ZnAlB4 (P6/mmm, no. 191), fixed MgAlB4 cell
functional: HSE06
average DOS within approximately ±0.2 eV of the Fermi level: 0.101 states/eV per atom

LaIr2Al3 (P6/mmm, no. 191)
functional: LDA (VWN)
average DOS within approximately ±0.2 eV of the Fermi level: 0.607 states/eV per atom